{"compound": "gaseous In(NCO)3⁺", "system": "doublet, cation of: tris(isocyanato)indium", "method": "ωB97X-D3(BJ)", "Hirshfeld charge on the In atom [e]": 1.03, "least positive Hirshfeld charge on one isocyanato ligand [e]": -0.17, "most positive Hirshfeld charge on one isocyanato ligand [e]": 0.31, "Hirshfeld spin population on the In atom": 0.01, "lowest Hirshfeld spin population on one isocyanato ligand": 0.00, "highest Hirshfeld spin population on one isocyanato ligand": 0.98}
{"compound": "H-transfer step from adsorbed CH₃ to the Ni(111) surface, CH₃* → CH₂* + H*", "method": "rev-vdW-DF2", "remark": "this method missed its lab check", "activation barrier from the adsorbed reactant [eV]": 0.65}
{"compound": "SiMe3(OEt) adsorbed on bare β-Mo2N(001)", "system": "molecular adsorption, coverage 0.69 nm⁻²", "method": "rev-vdW-DF2", "remark": "the surface is metastable, as it has a lower form", "shortest bond from adsorbate O to surface Mo [Å]": 2.35}
{"compound": "the reaction SiClCH3* → CH3* + SiCl* on Si-terminated MnP-type RhSi(011) (axes b < a < c)", "method": "harmonic transition-state theory on rev-vdW-DF2", "remark": "this method missed its lab check on barriers", "log10 of the forward rate constant in s⁻¹ (200 °C)": 3.2, "log10 of the forward rate constant in s⁻¹ (300 °C)": 4.9, "log10 of the forward rate constant in s⁻¹ (400 °C)": 6.2, "log10 of the backward rate constant in s⁻¹ (300 °C, per site at unit coverages)": 5.2}
{"compound": "C₂H₄* -> CH₂CH* + H* on γ-TiAl(110) with Al termination", "method": "r²SCAN+rVV10//rev-vdW-DF2", "remark": "the same calculation in rev-vdW-DF2 missed its lab check; the slab's lower magnetic state isn't used", "activation barrier from the adsorbed reactant [eV]": 0.39, "energy of the transition state relative to the gas-phase reactant [eV]": -0.03}
{"compound": "Ni₇Hf₃", "space_group": "P-1", "system": "r²SCAN geometry, a < b < c setting", "method": "PBEsol + Boltzmann transport with a constant mean free path", "remark": "not checked against measurements", "transverse orbital magnetoresistance Δρ/ρ (averaged over three axes, with field times mean free path at 100 T nm) [%]": 3.6, "transverse orbital magnetoresistance Δρ/ρ (averaged over three axes, with field times mean free path at 1000 T nm) [%]": 79, "longitudinal orbital magnetoresistance Δρ/ρ (averaged over three axes, with field times mean free path at 100 T nm) [%]": 2.1, "longitudinal orbital magnetoresistance Δρ/ρ (averaged over three axes, with field times mean free path at 1000 T nm) [%]": 38}
{"compound": "scandium trialuminide", "space_group": "Pm-3m", "system": "Hf on the Sc site, chemical-potential range limited by precipitation of the pure elements or by vacancies forming spontaneously, without other compounds as competing phases", "method": "RPBE on r²SCAN geometries", "remark": "not checked against measurements", "solution energy (Al-rich, Hf from bulk Hf) [eV]": -1.53, "solution energy (Sc-rich, Hf from bulk Hf) [eV]": 0.22}
{"compound": "L12 NbZn3", "space_group": "Pm-3m", "system": "(001) top surface, current in that plane and perpendicular to [100], single crystal with fully diffuse surfaces", "method": "r²SCAN + a Boltzmann size-effect model", "remark": "not checked against measurements; its bulk resistivity comes from a calculation that missed its lab check", "square-wire resistivity at 295 K (5 nm wide) [μΩ cm]": 44.2, "square-wire resistivity at 295 K (10 nm wide) [μΩ cm]": 27.7, "square-wire resistivity at 295 K (20 nm wide) [μΩ cm]": 19.2}
{"compound": "the reaction cyclo[C(CH2CH3)(O)CHCCHCHCH]* → CH3CH2C(O)CHCCHCHCH* on Ru(0001)", "method": "rev-vdW-DF2", "remark": "this method missed its lab check", "activation barrier from the adsorbed reactant [eV]": 0.84}
{"compound": "clean RuAl(110) surface", "system": "C atom (bonded to 3 H and C) of intact adsorbed BuSH, adsorbate coverage of 1.00 per nm²", "method": "RPBE ΔSCF on r²SCAN+rVV10 geometries", "remark": "its lab check passed, but had no case like this; at best metastable, as a reacted form is lower", "core-level C 1s binding energy (from the Fermi level, calibrated to one measured line) [eV]": 284.53}
{"compound": "InGaZnO₄ with an amorphous structure", "system": "In atom (neighbours O at 2.12, 2.17, 2.19, 2.31 and 2.63 Å; H at 1.78 Å; nearest metal Zn at 3.08 Å; 1.78 Å from the defect) at an O vacancy holding one H (charge +1; as H on metal; the missing O was bonded to 1 In, 1 Ga and 1 Zn; nearest metals In at 1.9 Å, Ga at 2.3 Å, Zn at 2.4 Å, In at 2.8 Å and In at 3.4 Å)", "method": "r²SCAN", "remark": "such values missed their lab check, which had only other elements; a learned potential made the glass", "quadrupole coupling C_Q of ¹¹⁵In [MHz]": -298, "field-gradient asymmetry η": 0.79}
{"compound": "amorphous SiC:H with a hydrogen content of 42 at.% (simulation cell Si₄₀C₄₄H₆₀)", "system": "one N2 molecule, at the bottleneck of one simulation cell, centered 1.39 Å from the nearest atom of the unperturbed glass, shortest guest–host contact N···H 2.11 Å", "method": "r²SCAN+rVV10", "remark": "the glass is a bond-switching model", "length of the hop over the barrier [Å]": 7.3, "largest net move of an atom of the glass in the hop over the barrier [Å]": 0.6, "barrier of that single hop from its shallower side (at coarser settings) [eV]": 1.06, "barrier of that single hop from its deeper side (at coarser settings) [eV]": 1.27}
{"compound": "gaseous ReO2H", "system": "name: hydridodioxorhenium", "method": "r²SCAN-D4//ωB97X-D3(BJ)", "remark": "not checked against measurements; a ground state's spin is unsure", "adiabatic ionization energy [eV]": 9.26, "vertical electron affinity [eV]": 2.31, "adiabatic electron affinity [eV]": 2.39}
{"compound": "indium gallium oxide (amorphous, 1 In per 2 Ga)", "system": "In atom (with a share of the trapped electrons; neighbours O at 2.11, 2.14, 2.14 and 2.60 Å; nearest metal In at 2.75 Å; 3.91 Å from the defect) at an O vacancy holding one H (charge -1; as H on metal; the missing O was bonded to 4 Ga; nearest metals Ga at 1.7 Å, Ga at 2.0 Å, Ga at 2.2 Å, Ga at 2.2 Å and Ga at 3.3 Å)", "method": "HSE06 ΔSCF on r²SCAN geometries", "remark": "not checked against measurements; a learned potential made the glass; it may ionize in a larger cell; metals trap two of the electrons, and in HSE06 such forms are almost never as stable as charge +1; without the cell's charged background, about 0.2 eV higher per unit of positive charge", "core-level In 3d binding-energy shift (relative to its element's mean in the defect-free film) [eV]": -1.02}
{"compound": "substitutional Ni at a site 4.1 Å below the Cu(111) surface", "method": "BEEF-vdW on rescaled rev-vdW-DF2 geometries", "remark": "the same calculation in rev-vdW-DF2 missed its lab check on pure metals", "substitution energy (Ni taken from ferromagnetic solid Ni, Cu returned to solid Cu) [eV]": -0.06}
{"compound": "bare (010) surface of NiSi (space group Pnma, b < a and b < c)", "system": "O atom (bonded to C, and to Si of the surface) of intact adsorbed HCOOH, adsorbate coverage of 0.89 per nm²", "method": "RPBE ΔSCF on r²SCAN+rVV10 geometries", "remark": "not checked against measurements; the thin slab distorts; the surface is metastable, as it has a lower form", "core-level O 1s binding-energy shift (relative to O bonded to C in gaseous HCOOH, after adding the adsorbate-free surface's work function) [eV]": -2.60}